First-principles data

La8Sb2Te4SeS in C2/m by HSE06 hybrid DFT (remark: doubtful: it includes the strain energy of another functional's geometry) -> mixing energy relative to La4SbTe2Se and La4SbTe2S in the P2/m structure 0.334 meV atom⁻¹